DFT results

Q: What does r2SCAN meta-GGA give for the (01-1) face of triclinic Y15Ag16GaSe32 in P1, #1 (remark: perhaps lowered by a distortion)?
A: The specific surface energy is 0.56 J m⁻².

Q: What does r2SCAN meta-GGA give for the (013) face of orthorhombic NbIrSi in Pnma, #62?
A: The specific surface energy is 2.66 J m⁻².

Q: What does r2SCAN meta-GGA give for the (010) face of orthorhombic ZnAlSbTe in Pmn21, #31?
A: The specific surface energy is 0.28 J m⁻².

Task: estimate the r2SCAN meta-GGA result for the (100) face of monoclinic SrBiO3.
Answer: specific surface energy 0.70 J m⁻²

Q: What does r2SCAN meta-GGA give for the (311) face of cubic PrEuPd4 in F-43m, #216?
A: The specific surface energy is 1.23 J m⁻².

Q: What does r2SCAN meta-GGA give for the (0001) face of rhombohedral Hf5N4 in R-3m, #166?
A: The specific surface energy is 2.20 J m⁻².

Task: estimate the r2SCAN+rVV10 result for the (210) face of orthorhombic CaYO(BO3) in Pnma, #62.
Answer: specific surface energy 0.88 J m⁻²

Task: estimate the r2SCAN meta-GGA result for the (100) face of orthorhombic MgIrSi in Pnma, #62.
Answer: specific surface energy 1.55 J m⁻²

Q: What does DFT (PBEsol) give for the (011) face of orthorhombic Hf3SnC in Cmcm, #63?
A: The specific surface energy is 1.92 J m⁻².

Task: estimate the r2SCAN meta-GGA result for the (110) face of orthorhombic BaCu3Si2 in Cmcm, #63.
Answer: specific surface energy 0.72 J m⁻²

Task: estimate the r2SCAN meta-GGA result for the (201) face of tetragonal BaTi4O6 in P4/mmm, #123.
Answer: specific surface energy 1.17 J m⁻²

Q: What does r2SCAN+rVV10 give for the (010) face of triclinic KBa3Ga5Se10Cl2 in P1, #1?
A: The specific surface energy is 0.48 J m⁻².

Q: What does r2SCAN+rVV10 give for the (211) face of tetragonal Pb2InI5 in I4/mcm, #140?
A: The specific surface energy is 0.27 J m⁻².

Task: estimate the r2SCAN meta-GGA result for the (212) face of tetragonal CeIn2Bi in P4/mmm, #123.
Answer: specific surface energy 0.62 J m⁻²

Task: estimate the r2SCAN meta-GGA result for the (0001) face of rhombohedral La6WO12 in R-3, #148.
Answer: specific surface energy 0.70 J m⁻²

Q: What does r2SCAN+rVV10 give for the (0001) face of rhombohedral CaSn4Te5 in R-3m, #166?
A: The specific surface energy is 0.41 J m⁻².

Task: estimate the r2SCAN meta-GGA result for the (231) face of tetragonal MnPt4 in I4/m, #87.
Answer: specific surface energy 1.80 J m⁻²

Q: What does r2SCAN meta-GGA give for the (01-1) face of triclinic ordered BeCdSn2As0.125P3.875 in P1, #1?
A: The specific surface energy is 0.80 J m⁻².

Task: estimate the r2SCAN meta-GGA result for the (010) face of orthorhombic Hf3HgN in Cmcm, #63.
Answer: specific surface energy 1.92 J m⁻²

Task: estimate the r2SCAN meta-GGA result for the (02-21) face of rhombohedral Fe8Al in R-3, #148.
Answer: specific surface energy 2.54 J m⁻²

Task: estimate the r2SCAN meta-GGA result for the (011) surface of Sc2SnO5 in Cmcm.
Answer: specific surface energy 1.19 J m⁻²

Q: What does r2SCAN meta-GGA give for the (110) face of orthorhombic Zr4BN in Imma, #74?
A: The specific surface energy is 1.72 J m⁻².

Q: What does r2SCAN+U+rVV10 give for the (100) face of cubic manganese chromite (MnCr2O4) in Fd-3m, #227?
A: The specific surface energy is 1.73 J m⁻².

Q: What does r2SCAN+rVV10 give for the (100) face of cubic TiTc2Sb in Fm-3m, #225?
A: The specific surface energy is 2.61 J m⁻².

Q: What does r2SCAN meta-GGA give for the (0001) face of hexagonal Ag3Au3In in P63/m, #176?
A: The specific surface energy is 0.81 J m⁻².

Task: estimate the r2SCAN meta-GGA result for the (100) face of monoclinic Zn2HfO4 in C2/m, #12.
Answer: specific surface energy 0.60 J m⁻²

Task: estimate the r2SCAN+rVV10 result for the (100) surface of HfO2 in Pca21.
Answer: specific surface energy 1.99 J m⁻²

Task: estimate the r2SCAN+U result for the (10-1) face of monoclinic CuCrTeO6 in Pc, #7 (remark: may be polar).
Answer: specific surface energy 1.23 J m⁻²

Task: estimate the r2SCAN meta-GGA result for the (112) face of triclinic K8Ag8Bi7AlCl40 in P-1, #2.
Answer: specific surface energy 0.13 J m⁻²

Task: estimate the r2SCAN+rVV10 result for the (301) face of orthorhombic Mg2Al2O5 in Ima2, #46.
Answer: specific surface energy 1.66 J m⁻²

Q: What does r2SCAN+rVV10 give for the (11-1) face of monoclinic Ag2HgSnSe3S in Cm, #8 (remark: perhaps lowered by a distortion)?
A: The specific surface energy is 0.40 J m⁻².

Task: estimate the r2SCAN meta-GGA result for the (105) surface of La3Rh4P4 in Immm.
Answer: specific surface energy 1.06 J m⁻²